DFT results

RPBE//r2SCAN+rVV10 gives the reaction Pb (adatom) + Si (top layer) → Pb (top layer) + Si (adatom) (an adatom's exchange into the top layer) on clean Si(001)-(2×1) under +1.5% biaxial strain (2.44 nm² surface cell) (remark: not checked against measurements; a bare dimer is flat rather than buckled in some state; on this stretched face a flat dimer may be lower) a ΔE_rxn of 0.58 eV and a reaction energy into the product at the optimal site identified of 0.38 eV. r2SCAN+rVV10//rev-vdW-DF2 gives the reaction H2* + I* → HI* + H* on Al-terminated θ-CuAl2(001) precovered with 6.8 I per nm² (1.46 nm² cell) (remark: not checked against measurements; the surface itself rearranges) a ΔE_rxn (species adsorbed separately) of -0.03 eV. optB88-vdW//rev-vdW-DF2 gives the reaction SiH3* → SiH2* + H* on Ru/Si-terminated CsCl-type RuSi(110) precovered with 14.4 Si per nm² (0.97 nm² cell) (remark: not checked against measurements; the surface itself rearranges) a ΔE_rxn (species adsorbed separately) of -0.15 eV. rev-vdW-DF2 predicts that the reaction Si3H8* → SiH3SiHSiH3* + H* on Si-terminated TaSi2(10-12) precovered with 6.5 I per nm² (1.53 nm² cell) (remark: not checked against measurements; the surface itself rearranges; an adsorbed state may be short-lived; it may split as it lands; the layer rearranges into a higher form than its reference, and a lower one may exist; an adsorbate has partly split; the search may have missed a lower arrangement of the layer) has a ΔE_rxn (species adsorbed separately) of 0.74 eV. rev-vdW-DF2 predicts that SiH4* → SiH3* + H* on Mo(321) already carrying 10.8 × 10¹⁴ F adatoms/cm² (surface cell area 1.11 nm²) (remark: not checked against measurements; the layer rearranges into a higher form than its reference, and a lower one may exist; an adsorbed state may be short-lived; it may split as it lands) has a ΔE_rxn (species adsorbed separately) of -0.27 eV. RPBE//r2SCAN+rVV10 gives the reaction Sn-O-H* + SiH(NMe2)3 → Sn-O-SiH(NMe2)2* + HNMe2 (next cycle's ligand exchange; following O-H* + SnCl4 → O-SnCl3* + HCl and then O-SnCl3* + H2O → O-SnCl2(OH)* + HCl and then O-SnCl2(OH)* + H2O → O-SnCl(OH)2* + HCl and then O-SnCl(OH)2* + H2O → O-Sn(OH)3* + HCl; the grafted Sn is bonded to one O and one OH of the surface) on α-cristobalite SiO2(101) with 4.9 single silanols per nm² (1.63 nm² cell) (remark: not checked against measurements; the starting surface has a lower form) a ΔE from infinitely separated reactants to infinitely separated products of -0.69 eV, a net energy change from isolated reactants to isolated products at the most favorable site examined of -0.64 eV, an energy of the adsorbed products relative to the separated reactants, prior to desorption of -0.47 eV and an E_des of the gas-phase product of -0.22 eV. optB88-vdW//rev-vdW-DF2 gives the reaction Ru(dmbd)(CO)3* → Ru(dmbd)(CO)2* + CO* on Al/Ru-terminated RuAl(110) (dmbd: 2,3-dimethylbutadiene) (remark: this method puts whole depositions too far uphill) a ΔE_rxn (species adsorbed separately) of -1.31 eV. optB88-vdW//rev-vdW-DF2 predicts that the reaction CH3NC(CH2)N* → CH2CN* + CH3N* on Al/Cu-terminated η2-CuAl(001) (axes b < c < a) (remark: not checked against measurements) has a ΔE_rxn (species adsorbed separately) of 0.47 eV. optB88-vdW//rev-vdW-DF2 predicts that the reaction Hf(CH3O)(MeCp)2(CH3)(NH)* → Hf(CH3O)(MeCp)2(CH3)* + NH* on Hf/N-terminated HfN(100) (remark: this method puts whole depositions too far uphill) has a ΔE_rxn (species adsorbed separately) of 0.30 eV. rev-vdW-DF2 predicts that Ir–F bond cleavage in adsorbed IrF on Ir(100), leaving Ir* and F* (remark: this method puts whole depositions too far uphill) has a ΔE_rxn (species adsorbed separately) of 1.03 eV. r2SCAN+rVV10 gives the reaction Ca-O + H2 → Ca-H + H-O of one molecule with one Ca-O bond in non-crystalline CaMgSi2O6 (at one 2.45 Å bond picked for a low product, with the attacked Ca bonded to 5 O, and the leaving O to 1 Si, 1 Mg and 1 Ca at angles of 98° and 137° to the bond) (remark: this method missed its lab check on reaction energies; a learned potential made the glass; other bonds change too; the search is unsure in glasses with a metal) an E(product) − E(empty glass) − E(free molecule) of 0.69 eV. RPBE//rev-vdW-DF2 gives the reaction cyclo[C(CHCH)CHCHCHCH]* → CHCHCHCHCCHCH* on Ni/Si-terminated NiSi(010) (axes b < a < c) (remark: not checked against measurements) a ΔE_rxn (species adsorbed separately) of -0.05 eV. r2SCAN+rVV10 predicts that the reaction Sn-O + NH3 → Sn-NH2 + H-O of one molecule with one Sn-O bond in non-crystalline ZnSnO3 (at a representative 2.06 Å Sn–O bond, with the attacked Sn coordinated by 6 O, and the leaving O by 2 Zn and 2 Sn at 91°, 98° and 104° to that bond) (remark: this method missed its lab check on reaction energies; a learned potential made the glass; other bonds change too; the search is unsure in glasses with a metal; the attacked bond doesn't fully break; includes a lasting rearrangement of the glass) has an E(product) − E(empty glass) − E(free molecule) of 1.37 eV. r2SCAN+rVV10//rev-vdW-DF2 gives the reaction Zr(CH3)F3* → ZrF3* + CH3* on Al-terminated D023-ZrAl3(110) (remark: this method puts whole depositions too far uphill) a ΔE_rxn (species adsorbed separately) of 0.70 eV. r2SCAN on r2SCAN+rVV10 geometries predicts that the reaction Ge-Se + NH3 → Ge-NH2 + H-Se of one molecule with one Ge-Se bond in non-crystalline GeSe (lowest value found among bonds of this type) (remark: the same calculation in r2SCAN+rVV10 missed its lab check on reaction energies; a learned potential made the glass) has an E(product) − E(empty glass) − E(free molecule) of 0.68 eV. r2SCAN+rVV10//rev-vdW-DF2 gives the reaction Ru(PhEt)(chd)* + O* → Ru(cyclo[CH2CHCHCHCHCH])(PhEt)* + OH* on Ru(10-11) (PhEt: ethylbenzene, chd: 1,3-cyclohexadiene) (remark: this method puts whole depositions too far uphill; an adsorbed state has a lower form, perhaps behind a barrier; an adsorbate's ring lies on the surface, and has nearly left its metal) a ΔE_rxn (species adsorbed separately) of -3.19 eV.